ωB97M-V//ωB97X-D3(BJ) run on gas-phase dissociative ionization e⁻ + GeMe2I2 → GeMe2I + I⁺ + 2 e⁻ (remark: not checked against measurements) finished: thermochemical threshold at 0 K = 13.15 eV
CCSD(T)//ωB97X-D3(BJ) run on dissociative attachment process e + RuF₂ → F + RuF⁻ in the gas phase (remark: not checked against measurements) finished: thermochemical threshold at 0 K = 3.77 eV
CCSD(T)//ωB97X-D3(BJ) run on gas-phase dissociative ionization e⁻ + SiEtCl → SiEt⁺ + Cl + 2 e⁻ (remark: not checked against measurements) finished: thermochemical threshold at 0 K = 11.33 eV
B2GP-PLYP-D3(BJ)//ωB97X-D3(BJ) run on gas-phase DI process e⁻ + AlCl₂(AsH₃) → 2e⁻ + AlCl₂⁺ + AsH₃ (remark: not checked against measurements) finished: thermochemical threshold at 0 K = 8.25 eV
r2SCAN-D4//ωB97X-D3(BJ) run on gas-phase dissociative ionization e⁻ + SiH(NMe2)3 → Si(NMe2)3 + H⁺ + 2 e⁻ (remark: not checked against measurements) finished: thermochemical threshold at 0 K = 17.36 eV
PBE0-D3(BJ)//ωB97X-D3(BJ) run on the gas-phase ion-pair formation e⁻ + InMe(OMe) → In(OMe)⁺ + CH3⁻ + e⁻ (remark: not checked against measurements) finished: thermochemical threshold at 0 K = 8.91 eV
PBE0-D3(BJ)//ωB97X-D3(BJ) run on dissociative ionization of gaseous Mo(CF₃)F₅ by electron impact to give MoF₅ + CF₃⁺ + 2 e⁻ (remark: not checked against measurements) finished: thermochemical threshold at 0 K = 9.88 eV
CCSD(T)//ωB97X-D3(BJ) run on the gas-phase dissociative ionization e⁻ + InCl(NH3) → In(NH3) + Cl⁺ + 2 e⁻ (remark: not checked against measurements) finished: thermochemical threshold at 0 K = 17.43 eV
ωB97M-V//ωB97X-D3(BJ) run on the gas-phase dissociative ionization e⁻ + TeO2Cl2 → TeO2Cl + Cl⁺ + 2 e⁻ (remark: not checked against measurements) finished: thermochemical threshold at 0 K = 15.18 eV
r2SCAN-D4//ωB97X-D3(BJ) run on gas-phase dissociative electron attachment e⁻ + n-C4H10 → nBu⁻ + H, parent molecule: butane (remark: not checked against measurements) finished: thermochemical threshold at 0 K = 4.25 eV
r2SCAN-D4//ωB97X-D3(BJ) run on gas-phase dissociative ionization e⁻ + Si(nBu)F3 → SiF3⁺ + nBu + 2 e⁻ (remark: not checked against measurements) finished: thermochemical threshold at 0 K = 13.12 eV
CCSD(T)//ωB97X-D3(BJ) run on the gas-phase dissociative ionization e⁻ + SeCl(OMe) → SeCl⁺ + OCH3 + 2 e⁻ (remark: not checked against measurements) finished: thermochemical threshold at 0 K = 11.73 eV
PBE0-D3(BJ)//ωB97X-D3(BJ) run on gas-phase dissociative ionization e⁻ + SnMeCl → SnMe⁺ + Cl + 2 e⁻ (remark: not checked against measurements) finished: thermochemical threshold at 0 K = 10.76 eV
CCSD(T)//ωB97X-D3(BJ) run on reaction IrF₃Cl(g) + e⁻ → IrF₂Cl(g) + F⁻(g) (remark: not checked against measurements) finished: thermochemical threshold at 0 K = 0.06 eV
r2SCAN-D4//ωB97X-D3(BJ) run on Cl⁺ fragment ion production via e⁻ + COCl₂ → ClCO + Cl⁺ + 2e⁻ in the gas phase (remark: not checked against measurements) finished: thermochemical threshold at 0 K = 16.30 eV
r2SCAN-D4//ωB97X-D3(BJ) run on gas-phase dissociative ionization e⁻ + Et2S2 → CH3CH2SSCH2⁺ (rearranged) + CH3 + 2 e⁻, parent molecule: diethyl disulfide (remark: not checked against measurements) finished: thermochemical threshold at 0 K = 10.00 eV
PBE0-D3(BJ)//ωB97X-D3(BJ) run on process e⁻ + GaF₃(CO) → GaF₂(CO)⁻ + F (DEA, gas phase, product anion as loosely associated fragments) (remark: not checked against measurements) finished: thermochemical threshold at 0 K = 2.52 eV
ωB97M-V//ωB97X-D3(BJ) run on gas-phase dissociative ionization e⁻ + HfCp(OMe)2 → Hf(OMe)2⁺ + Cp + 2 e⁻ (remark: not checked against measurements) finished: thermochemical threshold at 0 K = 10.41 eV
ωB97M-V//ωB97X-D3(BJ) run on gas-phase ion-pair formation e⁻ + Si(NMe2)(OMe) → Si(NMe2)⁺ + OCH3⁻ + e⁻ (remark: not checked against measurements) finished: thermochemical threshold at 0 K = 9.38 eV
PBE0-D3(BJ)//ωB97X-D3(BJ) run on the gas-phase dissociative ionization e⁻ + BCl(OH)2 → B(OH)2 + Cl⁺ + 2 e⁻ (remark: not checked against measurements) finished: thermochemical threshold at 0 K = 18.12 eV
CCSD(T)//ωB97X-D3(BJ) run on gas-phase ion-pair formation e⁻ + triazole → C2H2N3⁺ (SMILES C1=NC=N[N]1) + H⁻ + e⁻, parent molecule: 1,2,4-triazole (remark: not checked against measurements; a ground state's spin is unsure) finished: thermochemical threshold at 0 K = 14.22 eV
PBE0-D3(BJ)//ωB97X-D3(BJ) run on gas-phase ion-pair formation e⁻ + isoprene → CH2CHCCH2⁺ + CH3⁻ + e⁻, parent molecule: 2-methyl-1,3-butadiene (remark: not checked against measurements) finished: thermochemical threshold at 0 K = 11.36 eV
ωB97M-V//ωB97X-D3(BJ) run on gas-phase EI fragmentation SiH₂(NSi₂H₆) + e⁻ → [SiH(NSi₂H₆)]⁺ + H + 2e⁻ (remark: not checked against measurements) finished: thermochemical threshold at 0 K = 10.36 eV
ωB97M-V//ωB97X-D3(BJ) run on H⁺ fragment ion production via e⁻ + SiHCl₂I → SiCl₂I + H⁺ + 2e⁻ in the gas phase (remark: not checked against measurements) finished: thermochemical threshold at 0 K = 17.24 eV